ZnNi$_{4}$O$_{5}$ (zinc nickel oxide) [C2/m]; r²SCAN; computed E$_{g}$: 2.3 eV